LAK on r2SCAN geometries predicts that an In atom (bonded to 6 O at 2.10 to 2.22 Å) in amorphous In-Ga mixed oxide with a molar In-to-Ga ratio of 1:2 (quenched sample no. 6, free of defects) (remark: such values missed their lab check, which had only other elements; a learned potential made the glass) has a C_Q (e²qQ/h) of ¹¹⁵In of 125 MHz.

HSE06 on r2SCAN geometries predicts that an In atom (bonded to 6 O; 3.59 Å from the defect) at an O vacancy (charge 0; the missing O was bonded to 1 In, 2 Ga and 1 Zn; nearest metals Ga at 1.8 Å, In at 1.8 Å, Zn at 2.5 Å, Ga at 2.5 Å and Ga at 3.5 Å) in a-In–Ga–Zn–O with cation ratio In:Ga:Zn = 3:2:1 (remark: such values missed their lab check, which had only other elements; a learned potential made the glass) has a C_Q (e²qQ/h) of ¹¹⁵In of 145 MHz.

LAK on r2SCAN geometries predicts that an In atom (bonded to 6 O; 3.52 Å from the defect) at an O vacancy holding one H (charge +1; as H on metal; the missing O was bonded to 3 In and 1 Ga; nearest metals In at 2.0 Å, In at 2.1 Å, Ga at 2.4 Å, In at 2.6 Å and In at 3.8 Å) in amorphous In-Ga mixed oxide with a molar In-to-Ga ratio of 1:1 (remark: such values missed their lab check, which had only other elements; a learned potential made the glass) has a C_Q (e²qQ/h) of ¹¹⁵In of -77 MHz.

LAK on r2SCAN geometries gives an In atom (bonded to 6 O at 2.08 to 2.35 Å) in amorphous In-Ga-Zn oxide (In:Ga:Zn = 10:1:1) (defect-free, quenched sample 6) (remark: such values missed their lab check, which had only other elements; a learned potential made the glass; the sign means little, as η is near 1) a C_Q (e²qQ/h) of ¹¹⁵In of -210 MHz.

LAK on r2SCAN geometries gives an In atom (neighbours O at 2.12, 2.15, 2.18, 2.26 and 2.34 Å; H at 1.90 Å; nearest metal In at 3.22 Å; 1.9 Å from the defect) at two interstitial H from a split H2 (charge 0; as one H on metal and a hydroxyl; the metals nearest to either H are In at 1.9 Å, In at 2.4 Å, Ga at 2.4 Å, In at 2.5 Å and In at 2.9 Å) in amorphous In-Ga oxide (In:Ga = 3:1) (remark: such values missed their lab check, which had only other elements; a learned potential made the glass) a C_Q (e²qQ/h) of ¹¹⁵In of 105 MHz and a η_Q of 0.46.

HSE06 on r2SCAN geometries gives an In atom (bonded to 5 O; 3.70 Å from the defect) at an O vacancy holding one H (charge -1; as H on metal; the missing O was bonded to 3 In; nearest metals In at 1.7 Å, In at 1.7 Å, In at 2.2 Å, Zn at 3.1 Å and Zn at 3.3 Å) in low-density a-InGaZnO4 model with ρ = 4.75 g·cm⁻³ (remark: such values missed their lab check, which had only other elements; a learned potential made the glass; it may ionize in a larger cell; metals trap two of the electrons, and in HSE06 such forms are almost never as stable as charge +1) a C_Q (e²qQ/h) of ¹¹⁵In of 437 MHz.

r2SCAN gives an In atom (bonded to 6 O; to 7 O without the defect; 2.60 Å from the defect) at an O vacancy holding two H (charge +2; as one H on metal and a hydroxyl; the missing O was bonded to 3 In and 1 Zn; nearest metals In at 2.1 Å, In at 2.3 Å, Zn at 2.3 Å, In at 2.6 Å and Ga at 3.3 Å) in a-In–Ga–Zn–O with cation ratio In:Ga:Zn = 4:1:1 (remark: such values missed their lab check, which had only other elements; a learned potential made the glass) a C_Q (e²qQ/h) of ¹¹⁵In of -228 MHz and a η_Q of 0.80.

LAK on r2SCAN geometries predicts that an In atom (bonded to 5 O at 2.04 to 2.29 Å) in amorphous In-Zn mixed oxide with a molar In-to-Zn ratio of 2:1 (quenched sample no. 8, free of defects) (remark: such values missed their lab check, which had only other elements; a learned potential made the glass) has a C_Q (e²qQ/h) of ¹¹⁵In of -300 MHz.

LAK on r2SCAN geometries predicts that an In atom (bonded to 6 O at 2.09 to 2.37 Å) (the lower in coupling of 2 such) in a-In2O3 (quenched sample no. 7, free of defects) (remark: such values missed their lab check, which had only other elements; a learned potential made the glass) has a C_Q (e²qQ/h) of ¹¹⁵In of -236 MHz.

LAK on r2SCAN geometries predicts that an In atom (bonded to 6 O; 2.52 Å from the defect) at an O vacancy (charge +2; the missing O was bonded to 1 In and 3 Ga; nearest metals Ga at 2.1 Å, Ga at 2.2 Å, Ga at 2.3 Å, In at 2.5 Å and Ga at 3.1 Å) in a-In–Ga–Zn–O with cation ratio In:Ga:Zn = 1:4:1 (remark: such values missed their lab check, which had only other elements; a learned potential made the glass; includes a lasting rearrangement of the glass) has a C_Q (e²qQ/h) of ¹¹⁵In of 192 MHz.

HSE06 on r2SCAN geometries gives an In atom (bonded to 6 O; 3.99 Å from the defect) at interstitial H (charge -1; as H on metal; nearest metals Zn at 1.6 Å, In at 1.9 Å, Zn at 2.2 Å, In at 3.2 Å and In at 3.2 Å) in amorphous In-Zn mixed oxide with a molar In-to-Zn ratio of 1:1 (remark: such values missed their lab check, which had only other elements; a learned potential made the glass; usually not the lowest form at this charge) a C_Q (e²qQ/h) of ¹¹⁵In of -184 MHz.

LAK on r2SCAN geometries predicts that an In atom (bonded to 7 O; 3.94 Å from the defect) at an O vacancy holding one H (charge +1; as H on metal; the missing O was bonded to 4 In; nearest metals In at 2.0 Å, In at 2.2 Å, In at 2.3 Å, In at 2.6 Å and In at 3.6 Å) in amorphous In-Ga mixed oxide with a molar In-to-Ga ratio of 2:1 (remark: such values missed their lab check, which had only other elements; a learned potential made the glass; the sign means little, as η is near 1) has a C_Q (e²qQ/h) of ¹¹⁵In of -285 MHz.

LAK on r2SCAN geometries gives an In atom (bonded to 5 O at 2.03 to 2.25 Å) in amorphous In-Zn mixed oxide with a molar In-to-Zn ratio of 5:1 (quenched sample no. 3, free of defects) (remark: such values missed their lab check, which had only other elements; a learned potential made the glass) a C_Q (e²qQ/h) of ¹¹⁵In of 286 MHz.

r2SCAN with semicore states gives an In atom (bonded to 6 O at 2.04 to 2.37 Å) in a-In–Ga–Zn–O with cation ratio In:Ga:Zn = 1:2:1 (quenched sample no. 8, free of defects) (remark: such values missed their lab check, which had only other elements; a learned potential made the glass) a C_Q (e²qQ/h) of ¹¹⁵In of -373 MHz.

LAK on r2SCAN geometries predicts that an In atom (bonded to 4 O; to 5 O without the defect; 2.74 Å from the defect) at interstitial H (charge -1; as a hydroxyl; nearest metals Zn at 2.2 Å, Zn at 2.4 Å, In at 2.5 Å, Zn at 2.7 Å and In at 2.7 Å) in a-In–Ga–Zn–O with cation ratio In:Ga:Zn = 5:1:6 (remark: such values missed their lab check, which had only other elements; a learned potential made the glass; it may ionize in a larger cell; metals trap two of the electrons, and in HSE06 such forms are almost never as stable as charge +1) has a C_Q (e²qQ/h) of ¹¹⁵In of 182 MHz.

LAK on r2SCAN geometries predicts that an In atom (with a share of the trapped electrons; neighbours O at 2.07, 2.10, 2.26 and 2.29 Å; nearest metal In at 2.83 Å; 1.98 Å from the defect) at an O vacancy holding one H (charge -1; as H on metal; the missing O was bonded to 2 In and 2 Zn; nearest metals In at 1.7 Å, In at 2.0 Å, Zn at 2.3 Å, Zn at 2.9 Å and Ga at 3.6 Å) in a-In–Ga–Zn–O with cation ratio In:Ga:Zn = 5:1:3 (remark: such values missed their lab check, which had only other elements; a learned potential made the glass; it may ionize in a larger cell; metals trap two of the electrons, and in HSE06 such forms are almost never as stable as charge +1) has a C_Q (e²qQ/h) of ¹¹⁵In of -282 MHz and a η_Q of 0.58.

HSE06 on r2SCAN geometries gives an In atom (bonded to 5 O; 2.76 Å from the defect) at an O vacancy holding two H (charge +2; as one H on metal and a hydroxyl; the missing O was bonded to 4 Zn; nearest metals Zn at 1.9 Å, Zn at 2.0 Å, Zn at 2.2 Å, Zn at 2.4 Å and Zn at 2.7 Å) in amorphous In-Zn oxide (In:Zn = 1:5) (remark: such values missed their lab check, which had only other elements; a learned potential made the glass) a C_Q (e²qQ/h) of ¹¹⁵In of 201 MHz.

LAK on r2SCAN geometries predicts that an In atom (bonded to 5 O at 2.04 to 2.23 Å) in amorphous In-Ga mixed oxide with a molar In-to-Ga ratio of 1:5 (quenched sample no. 5, free of defects) (remark: such values missed their lab check, which had only other elements; a learned potential made the glass) has a C_Q (e²qQ/h) of ¹¹⁵In of 310 MHz.

LAK on r2SCAN geometries predicts that an In atom (bonded to 5 O; 2.94 Å from the defect) at an O vacancy holding one H (charge -1; as H on metal; the missing O was bonded to 1 In and 3 Zn; nearest metals In at 1.5 Å, Zn at 1.8 Å, Zn at 1.9 Å, Zn at 2.2 Å and In at 3.3 Å) in amorphous In-Zn oxide (In:Zn = 1:3) (remark: such values missed their lab check, which had only other elements; a learned potential made the glass; it may ionize in a larger cell; metals trap two of the electrons, and in HSE06 such forms are almost never as stable as charge +1) has a C_Q (e²qQ/h) of ¹¹⁵In of -217 MHz.

r2SCAN with semicore states gives an In atom (bonded to 5 O at 2.00 to 2.25 Å) in a-In–Ga–Zn–O with cation ratio In:Ga:Zn = 3:1:1 (quenched sample no. 7, free of defects) (remark: such values missed their lab check, which had only other elements; a learned potential made the glass) a C_Q (e²qQ/h) of ¹¹⁵In of -251 MHz.

r2SCAN predicts that an In atom (bonded to 4 O; 3.59 Å from the defect) at an O vacancy holding two H (charge 0; as two H on metals; the missing O was bonded to 1 In and 3 Zn; nearest metals Zn at 1.8 Å, In at 1.8 Å, Zn at 2.2 Å, Zn at 2.7 Å and In at 3.2 Å) in amorphous In-Zn oxide (In:Zn = 1:2) (remark: such values missed their lab check, which had only other elements; a learned potential made the glass) has a C_Q (e²qQ/h) of ¹¹⁵In of -230 MHz and a η_Q of 0.48.

HSE06 on r2SCAN geometries predicts that an In atom (bonded to 5 O; 2.83 Å from the defect) at interstitial H (charge -1; as a hydroxyl; nearest metals Zn at 2.4 Å, In at 2.7 Å, In at 2.8 Å, In at 2.8 Å and Ga at 3.4 Å) in a-In–Ga–Zn–O with cation ratio In:Ga:Zn = 4:2:3 (remark: such values missed their lab check, which had only other elements; a learned potential made the glass; it may ionize in a larger cell; metals trap two of the electrons, and in HSE06 such forms are almost never as stable as charge +1; includes a lasting rearrangement of the glass; the sign means little, as η is near 1) has a C_Q (e²qQ/h) of ¹¹⁵In of 119 MHz.

HSE06 on r2SCAN geometries gives an In atom (bonded to 5 O and 1 H; to 5 O without the defect; 1.95 Å from the defect) at interstitial H (charge -1; as H on metal; nearest metals In at 1.9 Å, In at 2.0 Å, Zn at 2.3 Å, Zn at 2.8 Å and In at 3.2 Å) in amorphous In-Ga-Zn oxide (In:Ga:Zn = 3:1:2) (remark: such values missed their lab check, which had only other elements; a learned potential made the glass; usually not the lowest form at this charge) a C_Q (e²qQ/h) of ¹¹⁵In of 242 MHz.

r2SCAN gives an In atom (bonded to 5 O; 3.04 Å from the defect) at interstitial H (charge -1; as a hydroxyl; nearest metals Zn at 2.4 Å, In at 2.5 Å, Zn at 2.6 Å, Zn at 3.0 Å and In at 3.0 Å) in a-In–Ga–Zn–O with cation ratio In:Ga:Zn = 2:1:2 (remark: such values missed their lab check, which had only other elements; a learned potential made the glass; it may ionize in a larger cell; metals trap two of the electrons, and in HSE06 such forms are almost never as stable as charge +1; includes a lasting rearrangement of the glass) a C_Q (e²qQ/h) of ¹¹⁵In of 193 MHz and a η_Q of 0.36.